With vdW-DF2, we obtain for Hf(NMe2)4* on bare Ni(111) (1.20 intact molecules per nm²) a shortest bond from adsorbate Hf to surface Ni of 2.92 Å.